First-principles data

Formula, Space group, Functional, Remark, Highest Γ-point phonon frequency [cm^-1]
rhombohedral Li₂TaBiO₆, R3, SevenNet-l3i5+D3(BJ) (machine-learned potential), without LO-TO splitting, 770
SnGeSi, Imm2, PBEsol, without LO-TO splitting, 416
monoclinic Cd₂HgZnSe₄, Cm, Stillinger-Weber (force field), without LO-TO splitting, 304
tetragonal BeAg₂I₄, I4̄2m, PBEsol, without LO-TO splitting, 437